Calculated properties

Gd8Lu7RhO24 (space group P-1, #2)
functional: DFT (r2SCAN)
ρ_calc: 9.16 g/cc
formation energy ΔE_cp relative to the most competing phases: 50 meV atom⁻¹
cohesive energy: 6.97 eV/atom

SbO2 (space group Pnna)
functional: DFT (r2SCAN)
ρ_calc: 6.46 g/cc
cohesive energy: 4.24 eV/atom
experiment: SbO2 (phase not stated): density = 6.64 g/cm³ (artificial, from specific gravity), cohesive energy = 4.1853 eV per atom (0 K)

LaRu3B2 (space group P6/mmm)
functional: DFT-PBEsol
ρ_calc: 9.65 g/cc
formation energy ΔE_cp relative to the most competing phases: 2 meV atom⁻¹
total DOS at the Fermi energy: 0.62 per eV per atom

alpha-GeSe (space group Pnma)
functional: optB86b-vdW
ρ_calc: 5.41 g/cc
formation energy ΔE_cp relative to the most competing phases: 6 meV atom⁻¹
experiment: density = 5.6 g/cm³ (orthorhombic, 298 K)

SrV10O15 (space group Cmce, #64)
functional: r²SCAN+U
ρ_calc: 5.00 g/cc
formation energy ΔE_cp relative to the most competing phases: -17 meV atom⁻¹

EuCu2O4 (space group I4_1/a, #88)
functional: DFT (r2SCAN)
ρ_calc: 7.20 g/cc
formation energy ΔE_cp relative to the most competing phases: -67 meV atom⁻¹
cohesive energy: 4.69 eV/atom
total DOS at the Fermi energy: 0.50 per eV per atom

FeTh5Se4 (space group C2/m, #12)
functional: DFT (r2SCAN)
ρ_calc: 9.66 g/cc
formation energy ΔE_cp relative to the most competing phases: 7 meV atom⁻¹
cohesive energy: 5.84 eV/atom
total DOS at the Fermi energy: 0.73 per eV per atom

Ba3GaAs3 (space group Cmce)
functional: r²SCAN+rVV10
ρ_calc: 5.17 g/cc
formation energy ΔE_cp relative to the most competing phases: -42 meV atom⁻¹
cohesive energy: 3.94 eV/atom
experiment: Ba3GaAs3 (orthorhombic): density = 5.17 g/cm³ (200 K, calculated from X-ray cell)

Fe9Co7 (space group Pm-3m, #221)
functional: DFT-PBEsol
ρ_calc: 8.64 g/cc
formation energy ΔE_cp relative to the most competing phases: -1 meV atom⁻¹
total DOS at the Fermi energy: 0.60 per eV per atom

Cu3PS4 (space group P-43m), no spin
functional: DFT (r2SCAN)
ρ_calc: 3.20 g/cc
cohesive energy: 3.51 eV/atom

AgCdAlTe3 (space group C222_1, #20)
functional: DFT (r2SCAN)
ρ_calc: 5.43 g/cc
formation energy ΔE_cp relative to the most competing phases: 4 meV atom⁻¹
cohesive energy: 2.87 eV/atom

Lu2Ir3Al (space group P6_3/mmc, #194)
functional: DFT (r2SCAN)
ρ_calc: 15.42 g/cc
formation energy ΔE_cp relative to the most competing phases: -19 meV atom⁻¹
cohesive energy: 6.64 eV/atom
total DOS at the Fermi energy: 0.41 per eV per atom

FeAl3 (space group P42/mnm)
functional: DFT (r2SCAN)
ρ_calc: 3.73 g/cc
formation energy ΔE_cp relative to the most competing phases: 19 meV atom⁻¹
cohesive energy: 4.07 eV/atom
experiment: FeAl3 (monoclinic, C2/m): density = 3.95 g/cm³

Ti15VO24 (space group P1, #1)
functional: r²SCAN+U
ρ_calc: 4.44 g/cc
formation energy ΔE_cp relative to the most competing phases: 9 meV atom⁻¹

CdI2-type germanium diiodide
functional: r²SCAN+rVV10
ρ_calc: 5.09 g/cc
cohesive energy: 2.63 eV/atom
experiment: cohesive energy = 2.31 eV per atom (heats of formation)

Gd7Ti8O26 (space group P1)
functional: r²SCAN+U
ρ_calc: 5.90 g/cc
formation energy ΔE_cp relative to the most competing phases: 74 meV atom⁻¹

TiIrGe (space group Ima2, #46)
functional: DFT-PBEsol
ρ_calc: 11.67 g/cc
formation energy ΔE_cp relative to the most competing phases: -57 meV atom⁻¹
total DOS at the Fermi energy: 0.75 per eV per atom

gallium(III) telluride (Ga2Te3) (space group Cc, #9)
functional: r²SCAN+rVV10
ρ_calc: 5.56 g/cc
formation energy ΔE_cp relative to the most competing phases: -4 meV atom⁻¹
cohesive energy: 3.10 eV/atom
experiment: Ga2Te3 (F-43m): cohesive energy = 3.04 eV per atom (heats of formation); Ga2Te3 (sphalerite, F-43m): density = 5.75 g/cm³

Sc2CoIr5B2 (space group P4/mbm, #127)
functional: DFT (r2SCAN)
ρ_calc: 14.24 g/cc
formation energy ΔE_cp relative to the most competing phases: 17 meV atom⁻¹
cohesive energy: 6.83 eV/atom
total DOS at the Fermi energy: 0.26 per eV per atom

ordered Mg0.5Zn0.5Te0.75Se0.25 (space group C2, #5)
functional: r²SCAN+rVV10
ρ_calc: 4.60 g/cc
formation energy ΔE_cp relative to the most competing phases: 47 meV atom⁻¹
cohesive energy: 3.00 eV/atom

Hf2Co3Ni4 (space group C2/m)
functional: DFT (r2SCAN)
ρ_calc: 11.33 g/cc
formation energy ΔE_cp relative to the most competing phases: 17 meV atom⁻¹
cohesive energy: 5.42 eV/atom
total DOS at the Fermi energy: 0.65 per eV per atom

AgCr2Te4 (space group Fd-3m, #227)
functional: DFT (r2SCAN)
ρ_calc: 6.32 g/cc
formation energy ΔE_cp relative to the most competing phases: -30 meV atom⁻¹
cohesive energy: 3.09 eV/atom
total DOS at the Fermi energy: 0.38 per eV per atom

LaAg3S3 (space group R-3, #148)
functional: DFT (r2SCAN)
ρ_calc: 5.78 g/cc
formation energy ΔE_cp relative to the most competing phases: 37 meV atom⁻¹
cohesive energy: 4.02 eV/atom

Be8Si8BiSb15 (space group C2)
functional: HSEsol
ρ_calc: 5.05 g/cc
formation energy ΔE_cp relative to the most competing phases: 43 meV atom⁻¹